Calculated properties

HfZr₅N₈(101) surface in P2₁/m, #11 by DFT-r2SCAN => surface energy 1.76 J m-2